Simulation summary

Formula	Symmetry	Theory	⟨V_Bader⟩(Ta) [Å³]	⟨V_Bader⟩(Rh) [Å³]
orthorhombic Ta5Rh	Cmmm	r2SCAN	16.7	19.6